Computed values

crystal & space group & system & theory & result \\
\hline
C1 F2 Ti2 & No. 164 & neutral F_i, 35-atom cell, from the pure elements & rVV10 & defect formation energy -2.33 eV \\
Ge8Ru2AsP7 & P1 & middle pair & SevenNet-0 (machine-learned potential) & interaction energy of the pair (negative for attraction) 0.072 eV \\
S3 Se1 Sn1 Zr1 & No. 8 & - & r²SCAN+D3(BJ) & lattice constant a 24.77 Å; lattice constant b 3.687 Å; lattice constant c 6.481 Å; β of the conventional cell 103.7 ° \\
Br1 Cs5 H4 & No. 12 & - & r²SCAN+D3(BJ) & calculated smallest direct gap 3.277 eV \\